Simulation summary

reaction Al(dmap)Cl2* → Al(dmap)Cl* + Cl* on Al/Cu-terminated θ-CuAl2(101), dmap: 1-dimethylamino-2-propoxide by optB88-vdW//rev-vdW-DF2 (remark: the same calculation in rev-vdW-DF2 missed its lab check) -> activation energy (E_a) relative to the adsorbed reactant state 0.38 eV, transition-state energy referenced to the vapor-phase reactant -1.40 eV
freestanding (100)-oriented film of rocksalt AlN (Fm-3m, 8 cation layers thick), 2×2 in-plane cell, uptake of 2 H2O per face per 32 Å² by PBEsol on r2SCAN+rVV10 geometries (remark: the same calculation in r2SCAN+rVV10 missed its lab check; it may have no barrier to the lower form; only metastable) -> E_surf (mean of both faces, relative to the crystal and free H2O at 0 K) -0.41 J/m^2, total-energy change on adsorption per H2O added to the pristine slab (negative if stabilizing) -1.948 eV
amorphous Ga2O3, Ga atom (bonded to 5 O; 3.67 Å from the defect) at an O vacancy (charge 0; the missing O was bonded to 3 Ga; nearest metals Ga at 1.4 Å, Ga at 1.6 Å, Ga at 2.3 Å, Ga at 3.1 Å and Ga at 3.6 Å) by r2SCAN (remark: not checked against measurements; a learned potential made the glass; with the core hole its sign may differ) -> Ga 1s BE shift (initial state only) vs. mean Ga BE of the defect-free film -0.32 eV, change in the atom's initial-state Ga 1s binding energy on introducing the defect 0.02 eV
alpha-alumina, aluminum-site rhenium, total spin moment of 2 μB in the +2 charge state and 3 μB in the +1 charge state by r2SCAN -> configuration coordinate displacement ΔQ for the +2/+1 transition 0.98 amu^½ Å, maximum atomic displacement between charge states +2 and +1 0.09 Å
cubic tantalum (space group Im-3m), fluorine atoms inserted at random interstitial positions, 3.0 defects per 100 lattice sites, static lattice, directionally averaged by PBEsol + Kubo-Greenwood (remark: not checked against measurements) -> residual resistivity ρ_0 16.9 μΩ·cm, ratio of residual resistivity ρ_0 to defect content 5.6 μΩ cm per % of sites
reactant complex of the gas-phase reaction Rh(Me-amd)(CO)2 + HI → RhH(Me-amd)I(CO)2 (oxidative addition), singlet; Me-amd: N,N'-dimethylacetamidinate by ωB97X-D3(BJ) -> interatomic distance R(I-H) for the bond cleaved during the reaction 1.69 Å, Mayer bond order of the reaction's scissile I–H bond 0.78, r(Rh–I) for the bond made in the reaction 3.59 Å, Mayer bond order of the new Rh–I bond made by the reaction 0.17, r(Rh–H) for the bond made in the reaction 1.92 Å, Mayer bond order of the new Rh–H bond made by the reaction 0.17
α-PbO2-type TiO2 with 1 Sr for Ti and 2 Ta for Ti in 16 formula units, lowest arrangement found, stress-free, space group P1 by r2SCAN+rVV10 (remark: not checked against measurements; the α-PbO2-type cell is partly reconstructed; the α-PbO2-type cell's phonons weren't tested) -> mean titanium–ligand distance 1.939 Å, CN_eff(Ti) 5.4, mean strontium–ligand distance 2.368 Å, CN_eff(Sr) 6.4, mean tantalum–ligand distance 1.993 Å, CN_eff(Ta) 5.9
dissociation of adsorbed Si2Cl6 into SiCl2SiCl3* and Cl* on Si-terminated TiSi2(111) (C54 structure) bearing 8.8 Cl atoms per nm², slab area 1.36 × 10⁻¹⁴ cm² per cell by harmonic transition-state theory on rev-vdW-DF2 (remark: this method missed its lab check on clean surfaces' barriers; the surface itself rearranges; the layer rearranges into a lower form than its reference; the layer has a lower arrangement that the search missed; counts from the reactant's rearranged layer; the search may have missed a lower arrangement of the layer; may include a further rebuilding of the surface; may be too fast, as any rise to the separated fragments isn't counted) -> log10 of the forward rate coefficient in s⁻¹ at 200 °C -7.3, log10 of the forward rate coefficient in s⁻¹ at 300 °C -3.8, log10 of the forward rate coefficient in s⁻¹ at 400 °C -1.4
Ga-Zn-O in the amorphous phase (Ga:Zn at. ratio 2:1), H atom (neighbours Ga at 1.60 Å (which has 3 O), Zn at 1.91 Å (3 O); nearest O at 2.66 and 2.72 Å) at an O vacancy holding one H (charge +1; as H on metal; the missing O was bonded to 2 Ga and 2 Zn; nearest metals Ga at 2.2 Å, Zn at 2.4 Å, Ga at 2.4 Å, Zn at 2.6 Å and Ga at 3.5 Å) by r2SCAN (remark: such values missed their lab check, which had only other elements; a learned potential made the glass) -> NQCC C_Q for ²H 0.069 MHz, η (EFG) 0.26
F at the (11-22)[1-100] symmetric tilt grain boundary in hcp Ru, substituting for Ru, 4.23 solute atoms per nm² by LAK + Landauer transport (remark: the same calculation in r2SCAN missed its lab check on pure metals' clean boundaries; may not be converged) -> solute contribution to the specific grain boundary resistance 0.303 fΩ m², areal resistance 0.697 fΩ m², mean electron reflectivity 54.0 %, Landauer conductance per unit area 0.7745 ×10¹⁵ S/m²
elementary step SiI3OCH(CH2N(CH3)2)(CH3)* → SiI3* + dmap* on Ni/Si-terminated NiSi(010), axis setting b < a < c, dmap: 1-dimethylamino-2-propoxide by optB88-vdW//rev-vdW-DF2 (remark: not checked against measurements; the surface itself rearranges; an adsorbate has partly split) -> reaction energy with each species adsorbed separately -1.51 eV
Ge (Fd-3m) with Se on 0.781% of the Ge sites (3.4×10²⁰ cm⁻³), periodic array of neutral dopants, at the undoped r2SCAN lattice, no spin-orbit coupling, conduction band edge taken at L by LAK on r2SCAN geometries (remark: not checked against measurements; its carriers are neither clearly free nor bound) -> Se contribution to the conduction band minimum 1.0 %, E_c(minority spin) − E_c(majority spin) -0.078 eV
an O vacancy near the interface of orthorhombic HfO2(100) on amorphous SiO2, 5.7 Å into the orthorhombic HfO2 from interface 2, at a site bonded to 3 Hf by HSE06 (remark: one site in one model; shallow levels aren't counted; a nearby site is lower; a lower state of another sort isn't counted) -> stable charge state (E_F at VBM of orthorhombic HfO2) 2 e, stable charge q for E_F at the CBM of orthorhombic HfO2 -2 e
gas-phase reaction MoO2(acac)2 + C6H5OH → MoO(OC6H5)(acac)2(OH), second reactant: a molecular model of a phenolic hydroxyl; surface modeled: an oxidised carbon mask, or a resist; acac: acetylacetonate by transition-state theory with Eckart tunneling on PW6B95-D3(BJ)//ωB97X-D3(BJ) (remark: not checked against measurements) -> log10 rate constant (cm3 molecule-1 s-1, 100 °C, high-P limit) -29.0, log10 rate constant (cm3 molecule-1 s-1, 200 °C, high-P limit) -26.5, log10 rate constant (cm3 molecule-1 s-1, 300 °C, high-P limit) -24.9, log10 rate constant (cm3 molecule-1 s-1, 400 °C, high-P limit) -23.7
4H-silicon carbide (space group P63mc), oxygen–aluminum defect pair (O_{C}–Al_{Si}), lowest formation energy configuration for each q by DD-r2SCAN (remark: not checked against measurements) -> lowest principal value of the defect elastic dipole, q = +1, Fermi energy at the valence-band maximum (expansion positive) -2.3 eV, P_2 (principal elastic dipole components ordered P_1 ≤ P_2 ≤ P_3, positive = expansive), q = +1, E_F = E_VBM 3.2 eV, largest eigenvalue of the defect force-dipole tensor at charge +1, with the Fermi level at the valence band edge (positive when the defect expands the lattice) 3.3 eV
amorphous 3:2:1 indium-gallium-zinc oxide, In atom (bonded to 5 O; to 6 O without the defect; 2.61 Å from the defect) at an O vacancy holding one H (charge -1; as H on metal; the missing O was bonded to 2 In, 1 Ga and 1 Zn; nearest metals Zn at 1.8 Å, Ga at 2.0 Å, In at 2.2 Å, In at 2.6 Å and In at 3.3 Å) by LAK on r2SCAN geometries (remark: such values missed their lab check, which had only other elements; a learned potential made the glass; it may ionize in a larger cell; metals trap two of the electrons, and in HSE06 such forms are almost never as stable as charge +1; includes a lasting rearrangement of the glass) -> C_Q (e²qQ/h) of ¹¹⁵In 251 MHz
reaction Rh(MeCp)(chd)* + O* → Rh(chd)* + cyclo[C(CH3)(O)CHCHCHCH]* on Rh(111) precovered with 7.6 O per nm², 1.57 nm² cell, chd: 1,3-cyclohexadiene by optB88-vdW//rev-vdW-DF2 (remark: the same calculation in rev-vdW-DF2 missed its lab check on clean surfaces' barriers; includes a transfer of charge that depends on the cell, and is probably overstated; the layer has a lower arrangement that the search missed; the barrier may be too high, as the path starts above the reactants' lowest state; the layer rearranges into a higher form than its reference, and a lower one may exist; the search may have missed a lower arrangement of the layer; the path may rise further; only an estimate, as no saddle converged) -> energy barrier measured from the isolated adsorbed reactants 1.98 eV
Ti at the coincidence interface of Rh(111) with TiN(001), one solute atom per 1.00 nm², matched at 16:11 surface cells, rotated by 4.3°, TiN strained by 2.4% and -0.8% by PBEsol (remark: the same calculation in r2SCAN missed its lab check; an idealized interface, with no sites tried inside the TiN) -> change in Griffith work of interfacial separation per solute atom (Rice-Wang, negative if embrittling), solute on the rhodium fracture surface -0.17 eV
Si-rich hydrogenated amorphous silicon nitride (a-SiN:H, 13 at.% H, Si52N56H16 supercell), reaction Si-Si + NH3 → Si-NH2 + H-Si of one molecule with one Si-Si bond, mean from a sample of 3 typical bonds by r2SCAN+rVV10 (remark: barely checked against measurements; the glass is a bond-switching model; probably about 0.2 eV too low, to judge by coupled cluster on molecules; many such bonds gave no path; at some sites a higher saddle may lie on the way; at some sites it includes the molecule's move from another atom, where it may react more easily) -> reaction barrier measured from the molecule's most stable state beside the bond 2.02 eV
the gas-phase abstraction Rh(EtCp)(cod) + H → Rh(cyclo[CH2CH2CHCHCH2CHCHCH])(EtCp) + H2, cod: 1,5-cyclooctadiene by PBE0-D3(BJ)//ωB97X-D3(BJ) (remark: the same calculation in ωB97M-V missed its lab check on activation energies) -> activation enthalpy ΔH‡ at 298 K for the doublet pathway from isolated reactants -1.2 kJ/mol
cubic indium arsenide (space group F-43m), indium-site cadmium, q = -1, defect density 1×10²⁰ cm⁻³, RTA at 300 K, without phonon-carrier scattering by HSE06 (partly with r2SCAN force constants) + T-matrix and Boltzmann transport (remark: the same calculation in r2SCAN missed its lab check on dopants that give free carriers; the defect's scattering is probably a little low) -> cut-off frequency below which phonon modes account for 50% of the lattice heat conduction 1.1 THz, phonon mean free path (MFP) at which cumulative κ reaches 50% of the total 460 nm
O vacancy with added OH near the interface of SiO2 on Si0.75Ge0.25(001) strained to Si, at a depth of 0.3 Å in the Si0.75Ge0.25 from interface 1 by TASK (remark: one site in one model; a lower structure may be missing; the same calculation in HSE06 missed its lab check) -> ε(+1/-1) − E_VBM, Si0.75Ge0.25 0.79 eV
gas-phase protolysis Nb((CH3)3CN)(N(CH3)2)3 + HI → Nb((CH3)3CN)(N(CH3)2)2I + HN(CH3)2 by ωB97X-D3(BJ) -> molar reaction entropy Δ_rS at T = 298 K and p = 1 bar 31.8 J/(mol K), zero-point energy correction to the reaction enthalpy 17.0 kJ/mol
hexagonal zinc oxide (space group P63mc), wurtzite, (0001)[1-100] shear at a fixed hydrostatic pressure of 4 GPa, other stress components relaxed, stress and strain relative to the hydrostatic state by HSE06 on r2SCAN geometries (remark: not checked against measurements) -> ideal shear strength τ_max (estimated at the strain where the r2SCAN stress peaks) 8.38 GPa